First-principles data

1. h-BN, nitrogen-hydrogen pair (N(B)–Hᵢ), at the measured lattice, charge 0, Cs symmetry, atom: the defect's N, with 2 N as neighbours: r2SCAN highest single-atom vibrational wavenumber with all other atoms frozen 785 cm^-1, Einstein wavenumber along the intermediate principal axis (all other atoms fixed) 741 cm^-1, Einstein wavenumber along the softest principal axis (all other atoms fixed) 457 cm^-1
2. monoclinic ZrO₂, chlorine-silicon pair (Cl(O)–Si(Zr)), charge -1, at a 3-fold site of O, C1 symmetry, atom: the defect's Si, with 3 O as neighbours: r2SCAN highest single-atom vibrational wavenumber with all other atoms frozen 534 cm^-1, Einstein wavenumber along the intermediate principal axis (all other atoms fixed) 478 cm^-1, Einstein wavenumber along the softest principal axis (all other atoms fixed) 425 cm^-1